First-principles data

| Formula | System | Functional | Remark | Result |
|---|---|---|---|---|
| wurtzite-type GaN with lithium substituted on 4.17% and silicon on 8.33% of the cation sites | fully relaxed, single Ga42Si4Li2N48 SQS, single domain | r²SCAN | the same calculation in r2SCAN+rVV10 missed its lab check | d33 piezoelectric coefficient 2.5 pm/V; d31 piezoelectric coefficient -1.3 pm/V; d15 piezoelectric coefficient -2.8 pm/V; thin-film piezoelectric coefficient d33,f along c, substrate-clamped 1.90 pm/V |
| gaseous MoO2(acac) | name: (acetylacetonato)dioxomolybdenum | ωB97M-V//ωB97X-D3(BJ) | a ground state's spin is unsure | C 2p AO contribution to the excess-electron MO (optimized anion) 64 %; O 2p AO contribution to the excess-electron MO (optimized anion) 21 %; H 1s AO contribution to the excess-electron MO (optimized anion) 8 %; RMS orbital radius of the additional electron in the relaxed negative ion 2.1 Å |